DFT-PBEsol run on MoTa4, (100)-oriented film, approx. thickness: 11 Å, orientation: {210} (parent cubic basis), substitution: Nb for outermost Ta finished: density of electronic states g(E) within roughly 0.2 eV on either side of the Fermi level = 1.052 states/eV per atom